Calculated properties

rev-vdW-DF2 predicts that the SiF2(CH3)2* fragmentation step giving SiF2CH3* + CH3* on an Pt(111) slab has a TS Si···C distance (bond cleavage) of 2.03 Å, a magnitude of the imaginary frequency at the transition state in the rigid-slab approximation of 160 1/cm, a total net Bader charge of the adsorbed species in the TS geometry of 0.17 e and a ZPE(TS) − ZPE(reactant state) of -0.04 eV.